DFT results

Task: estimate the r2SCAN+rVV10 result for orthorhombic CuFeSe4V in Imma.
Answer: magnetic moment per atom 0.58 Bohr magnetons per atom

Task: estimate the r²SCAN result for TiTa2AgZnSn2Ge in P4.
Answer: magnetic moment per atom 0.02 Bohr magnetons per atom

Q: What does r2SCAN+rVV10 give for orthorhombic GeInSb in Pbcn?
A: The magnetic moment per atom is 0.00 Bohr magnetons per atom.

Q: What does r²SCAN give for monoclinic LaSc3Si3 in Cc (remark: the magnetic order is undecided)?
A: The magnetic moment per atom is 0.05 Bohr magnetons per atom.

Q: What does r²SCAN give for Cu29MgO24(AsO4)4 in P-1 (remark: the magnetic order is undecided)?
A: The magnetic moment per atom is 0.01 Bohr magnetons per atom.

Q: What does r2SCAN+U+rVV10 give for orthorhombic Cr2Se5Sn in Cmc21?
A: The magnetic moment per atom is 0.00 Bohr magnetons per atom.

Q: What does r²SCAN give for orthorhombic AlCsF6Mg in Imma?
A: The magnetic moment per atom is 0.00 Bohr magnetons per atom.

Q: What does r²SCAN give for Mg3MnScN4 in P21/m?
A: The magnetic moment per atom is 0.00 Bohr magnetons per atom.

Q: What does SCAN give for tetragonal As2Be2Cl3Li9O2 in I4/mmm?
A: The magnetic moment per atom is 0.00 Bohr magnetons per atom.

Q: What does r2SCAN+U give for tetragonal Ba2CoFe2O7 in P-421m?
A: The magnetic moment per atom is 0.42 Bohr magnetons per atom.

Q: What does r²SCAN give for orthorhombic BaFeSn in Cmcm (remark: the magnetic order is undecided)?
A: The magnetic moment per atom is 0.92 Bohr magnetons per atom.

Q: What does r²SCAN give for monoclinic LaN3Sc2 in Pm?
A: The magnetic moment per atom is 0.00 Bohr magnetons per atom.

Task: estimate the r2SCAN+rVV10 result for ZnAl2GeSe6 in P2.
Answer: magnetic moment per atom 0.00 Bohr magnetons per atom

Task: estimate the r²SCAN result for monoclinic GeSn6 in P21.
Answer: magnetic moment per atom 0.00 Bohr magnetons per atom

Task: estimate the r2SCAN+rVV10 result for monoclinic Cu2O4Ta in P21/c.
Answer: magnetic moment per atom 0.00 Bohr magnetons per atom

Q: What does HSE06+D3 give for triclinic O7TiW2 in P-1 (remark: the magnetic order is undecided)?
A: The magnetic moment per atom is 0.20 Bohr magnetons per atom.

Q: What does r²SCAN give for orthorhombic Co2CuGaInNiTi2 in Pmm2?
A: The magnetic moment per atom is 0.34 Bohr magnetons per atom.

Q: What does r²SCAN give for MnAlSi2 in Cmcm (remark: the magnetic order is undecided)?
A: The magnetic moment per atom is 0.65 Bohr magnetons per atom.

Q: What does r²SCAN give for hexagonal CrMo3Rh12 in P-6m2?
A: The magnetic moment per atom is 0.00 Bohr magnetons per atom.

Q: What does r2SCAN+rVV10 give for InBi2Te in P-3m1?
A: The magnetic moment per atom is 0.00 Bohr magnetons per atom.

Task: estimate the r2SCAN+U result for hexagonal AsCa2F5MnSr in P63mc.
Answer: magnetic moment per atom 0.00 Bohr magnetons per atom

Q: What does r²SCAN give for TiMo3Sn2 in P3m1?
A: The magnetic moment per atom is 0.00 Bohr magnetons per atom.

Task: estimate the r²SCAN result for orthorhombic Ge9Ta in Cmcm.
Answer: magnetic moment per atom 0.00 Bohr magnetons per atom

Q: What does PBE0 give for cristobalite-type BPO4 in I-4?
A: The magnetic moment per atom is 0.00 Bohr magnetons per atom.